Crystal, System, Theory, Remark, BE(O 1s) relative to E_vac of the surface prior to adsorption (single-line experimental calibration) [eV], EB(O 1s) − EB(substrate O 1s) [eV]
"hydroxylated monoclinic (-111) HfO2 with surface densities of 2.3 × 10¹⁴ cm⁻² terminal OH, 2.3 × 10¹⁴ cm⁻² bridging OH and 2.3 × 10¹⁴ cm⁻² H2O", "O atom (in C4H10AlO; bonded to C and Al, and to Hf of the surface) of the adsorbed product of the step O-H* + AlMe2(OiPr) → O-AlMe(OiPr)* + CH4, coverage 0.76 per nm²", PBEsol ΔSCF on r2SCAN+rVV10 geometries, "its lab check passed, but had no case like this; the product may have lower forms", 536.61, 1.72